Computed values

Within DFT-r2SCAN, a tetragonal Pd3Ag(116) slab (I4/mmm, #139) is found to have a surface energy of 1.50 J/m².